DFT results

At the r²SCAN+rVV10 level, the Sr-Ni-Ir compound Sr2NiIr (space group R3m, No. 160) shows a Fermi-level DOS including spin-orbit effects of 1.06 per eV per atom.

According to HSE06, the calcium hydride iodide(001) surface (space group P4/nmm, No. 129) (I termination above Ca, from the bulk band edges) has an electron affinity χ of 2.66 eV.

According to HSE06, the (011) surface plane of barium hexathiodiphosphate(IV) (space group P21/c, No. 14) (BaS termination above S, from the bulk band edges) has a valence band maximum below the vacuum level of 6.27 eV.

At the r²SCAN+rVV10 with HSE06 band edges level, a Se-on-Zn antisite (Se(Zn)) in ordered Mg0.5Zn0.5Se (space group P-4m2, No. 115) shows a (2+/1+) CTL above the VBM of 0.35 eV, a (2+/1+) CTL below the CBM of 2.59 eV, a (1+/0) CTL above the VBM of 0.79 eV, a (1+/0) CTL below the CBM of 2.15 eV, a (0/1-) CTL above the VBM of 1.90 eV and a (0/1-) CTL below the CBM of 1.04 eV.

According to HSE06, interstitial H diffusion in zinc telluride (singly positive) has a barrier to long-range migration in three dimensions of 0.49 eV.

According to HSE06, a defect pair of Li substituting for Be and a vacancy on the O sublattice (Li(Be)–V(O)) in wurtzite beryllium monoxide (space group P63mc, No. 186) has a complex binding energy (energy released on pairing) for E_F at the VBM of 0.77 eV, a complex binding energy (energy released on pairing) for E_F at midgap of 0.48 eV and a complex binding energy (energy released on pairing) for neutral pair from neutral constituents of 4.38 eV.

At the HSE06 level, interstitial Au diffusion in boron nitride (space group P63/mmc, No. 194) (hexagonal, singly positive) shows a (0 0 1) in-plane migration barrier of 0.23 eV.

According to r2SCAN, the (100) surface plane of Ca2Pt6B (calcium platinum boride) (space group Fm-3m, No. 225) (Ca2Pt2 termination above Pt4B) has a workfunction of 3.55 eV.

According to r2SCAN, the (110) surface of wolframite-type MgWO4 (space group P2/c) (ending in O over O) has a filled surface-state position with respect to the VB maximum of 0.49 eV and a mean in-plane tensile surface stress of 1.8 N/m.

According to r2SCAN, a random solid solution of NiAl1−xZnx (x = 0.767) (space group Pm-3m, No. 221) has a formation energy of -0.34 eV per atom.

According to r2SCAN, the (110) surface plane of Ba2NiReO6 (barium nickel rhenium oxide) (space group Fm-3m, No. 225) (2 O termination above Ba2NiReO2) has a vertical relaxation of surface oxygen (negative towards the centre of the slab) of -0.13 angstrom.

At the r2SCAN level, MgTi4N5 (space group Immm) shows a mean atomic volume of 9.5 Å3/atom.